First-principles data

| Formula | Space group | System | Theory | Remark | Result |
|---|---|---|---|---|---|
| hydroxylated α-Al2O3(0001), with 15.3 bridging OH per nm² | - | O atom (in CH3AlClO3; bonded to C and O; accepting an H bond from O) of the adsorbed product of the step O-AlMeCl* + O3 → O-AlCl(OOOMe)* (earlier: AlMe2Cl monomer binds at O-H and loses Me as CH4), coverage 0.73 per nm² | HSE06 ΔSCF on r2SCAN+rVV10 geometries | its lab check passed, but had no case like this; the product may have lower forms; less sure, as electrons probably drifted into a level that the hole pulls down | binding energy E_b of the oxygen 1s level with respect to the vacuum level of the surface without adsorbates (calibrated to one measured line) 537.58 eV; oxygen 1s core-electron binding energy shift (ΔCEBE) from the same level in the substrate 3.42 eV |
| α-cristobalite SiO2(101) with 4.9 single silanols per nm² | - | band of the skeletal bend at CH bonded to two C and Hf (mixed with the skeletal bend at C bonded to three C and Hf; Hf-C stretch of CH bonded to two C and Hf; the 3rd highest in wavenumber of 3 such; one mode per cell) at the reacting site after the step O-H* + Hf(MeCp)2Me(OMe) → O-Hf(MeCp)Me(OMe)* + MeCpH, 1.6 nm² cell | rev-vdW-DF2 | not checked against measurements; the product may have lower forms | infrared band strength per cell for out-of-plane polarisation 3.1 km/mol |
| GaSb | F-43m | in tension along [211], other stresses relaxed | r²SCAN | - | effective elastic modulus of the slowest sound wave at tensile strain ε = 17.5% 8.3 GPa |
| rock salt AlN with Ga on 8.33% of the cation sites and Y on 8.33% of the cation sites | - | stress-free, one quasi-random Al40Ga4Y4N48 cell | PBEsol | the same calculation in r2SCAN+rVV10 missed its lab check | energy relative to the wurtzite-type (B4) structure 284.6 meV per formula unit |